r2SCAN+rVV10 predicts that NaNbCl6 (sodium hexachloroniobate(V)) (P21/c) has a bulk over shear modulus of 1.94, a longitudinal sound speed of 3.00 km/s, a transverse sound speed of 1.66 km/s, a mean sound speed of 1.85 km/s, a Debye temperature of 188 K and a minimum lattice thermal conductivity of 0.41 W/(m K). r2SCAN+rVV10 predicts that Cl2 O1 Sc2 (C2/m) has an energy of formation of -2.69 eV per atom. r2SCAN gives La3 Pd2 Ru1 (Cmmm) a mean Bader basin volume (La) of 21.7 Å³, a mean Bader basin volume (Ru) of 25.8 Å³ and a mean Bader basin volume (Pd) of 26.1 Å³. r2SCAN gives Cu1 O8 Sc1 W2 (P-1) an electrons per atom (filled shells, Cu 3d) of 9.6, a band centre from the valence band top (filled shells, Cu 3d) of -0.90 eV, an electrons per atom (filled shells, Sc 3d) of 1.1, a band centre from the valence band top (filled shells, Sc 3d) of -5.51 eV, an electrons per atom (filled shells, W 5d) of 3.1 and a band centre from the valence band top (filled shells, W 5d) of -6.60 eV.